Calculated properties

harmonic transition-state theory on RPBE//rev-vdW-DF2 gives CH3NH2* → CH3NH* + H* on D0₂₃-ZrAl3(110), Al-terminated (remark: a stray imaginary mode, so a lower structure may lie near) a log10 of the rate constant of the forward reaction in s⁻¹ at 200 °C of 3.8, a log10 of the rate constant of the forward reaction in s⁻¹ at 300 °C of 5.6, a log10 of the rate constant of the forward reaction in s⁻¹ at 400 °C of 6.8, a log10 k_b (s⁻¹ per site, unit coverages) at 300 °C of -0.6 and a log10 of the fraction of gas-phase collisions with the surface that lead to reaction at 300 °C of -5.8.
ωB97M-V/C-PCM//B3LYP-D4 gives the aqueous oxidation of the In-P bond of In(OH)2(H2O)-PH2 (a cluster model of InP) by Br2 (3 further explicit waters, etchant at 1 mol/L, multistep oxidation) (remark: this method missed its lab check; the change with temperature is unreliable; rough, as its top isn't a saddle; the metal has fewer neighbors than in many solids, so may react far more easily than its film; the metal may hold too few waters; ωB97M-V's barriers on metals are below measured ones) a base-10 logarithm of the per-bond Eyring rate in s⁻¹ at 80 °C and an etchant concentration of 1 mol L⁻¹ of 10.8.